DFT results

Ca3Rh2Zn3 in Cmcm was studied in r2SCAN, where its reflectivity for light of wavelength 450 nm equals 54 %, its reflectivity for light of wavelength 550 nm equals 56 %, its reflectivity for light of wavelength 633 nm equals 57 % and its reflectivity for light of wavelength 650 nm equals 58 %. Within r2SCAN, YGa2Al in P4/mmm is found to have a reflectivity for light of wavelength 450 nm of 70 %, a reflectivity for light of wavelength 550 nm of 70 %, a reflectivity for light of wavelength 633 nm of 68 % and a reflectivity for light of wavelength 650 nm of 67 %. Within r2SCAN, Sc2RhAg in P4/mmm, no. 123 is found to have a reflectivity for light of wavelength 450 nm of 31 %, a reflectivity for light of wavelength 550 nm of 35 %, a reflectivity for light of wavelength 633 nm of 50 % and a reflectivity for light of wavelength 650 nm of 52 %. Within r2SCAN, Ti3InC in Cmcm, no. 63 is found to have a reflectivity for light of wavelength 450 nm of 44 %, a reflectivity for light of wavelength 550 nm of 49 %, a reflectivity for light of wavelength 633 nm of 49 % and a reflectivity for light of wavelength 650 nm of 50 %. Y4Ru3In in P4/mmm, no. 123 was studied in r2SCAN, where its reflectivity for light of wavelength 450 nm equals 44 %, its reflectivity for light of wavelength 550 nm equals 44 %, its reflectivity for light of wavelength 633 nm equals 52 % and its reflectivity for light of wavelength 650 nm equals 53 %. Within r2SCAN, Ti2Pt4Zn3 in C2/m, no. 12 is found to have a reflectivity for light of wavelength 450 nm of 51 %, a reflectivity for light of wavelength 550 nm of 55 %, a reflectivity for light of wavelength 633 nm of 54 % and a reflectivity for light of wavelength 650 nm of 55 %. Ti2VAg in P4/mmm, no. 123 was studied in r2SCAN, where its reflectivity for light of wavelength 450 nm equals 54 %, its reflectivity for light of wavelength 550 nm equals 57 %, its reflectivity for light of wavelength 633 nm equals 54 % and its reflectivity for light of wavelength 650 nm equals 54 %. Rh4SnAs3 in Pm, no. 6 was studied in r2SCAN, where its reflectivity for light of wavelength 450 nm equals 48 %, its reflectivity for light of wavelength 550 nm equals 51 %, its reflectivity for light of wavelength 633 nm equals 52 % and its reflectivity for light of wavelength 650 nm equals 52 %. TaV2Fe3 in P4/mmm, no. 123 was studied in r2SCAN, where its reflectivity for light of wavelength 450 nm equals 51 %, its reflectivity for light of wavelength 550 nm equals 49 %, its reflectivity for light of wavelength 633 nm equals 53 % and its reflectivity for light of wavelength 650 nm equals 54 %. Within r2SCAN, Y3Au4Al2 in C2/m is found to have a reflectivity for light of wavelength 450 nm of 46 %, a reflectivity for light of wavelength 550 nm of 56 %, a reflectivity for light of wavelength 633 nm of 60 % and a reflectivity for light of wavelength 650 nm of 60 %. SmPd2As2 in I4/mmm was studied in r2SCAN, where its reflectivity for light of wavelength 450 nm equals 45 %, its reflectivity for light of wavelength 550 nm equals 47 %, its reflectivity for light of wavelength 633 nm equals 51 % and its reflectivity for light of wavelength 650 nm equals 51 %. Within r2SCAN, Ca2Au3Ga4Sn in P-4m2 is found to have a reflectivity for light of wavelength 450 nm of 54 %, a reflectivity for light of wavelength 550 nm of 58 %, a reflectivity for light of wavelength 633 nm of 55 % and a reflectivity for light of wavelength 650 nm of 55 %.